First-principles data

1. AgSiBO4 (#161): HSE06 computed minimum direct band gap 2.74 eV, bandgap calculated with spin–orbit coupling (SOC) 2.65 eV, ρ_calc 3.97 g/cc, signed distance to the hull of all other phases (positive above) 71 meV atom⁻¹
2. LiCuSiS3 (P42/mnm): HSE06 computed minimum direct band gap 3.18 eV